First-principles data

H + Cd system (two neutral atoms in free space), lowest electronic state found, head-on collision, by centre-of-mass energy by scalar-relativistic MP2 (remark: not checked against measurements) -> distance of closest approach at 1000 eV 0.197 Å, distance of closest approach at 3000 eV 0.1056 Å
B + Sb system (two neutral atoms in free space), lowest electronic state found, head-on collision, by centre-of-mass energy by scalar-relativistic MP2 (remark: not checked against measurements) -> distance of closest approach at 1000 eV 0.4026 Å, distance of closest approach at 3000 eV 0.2544 Å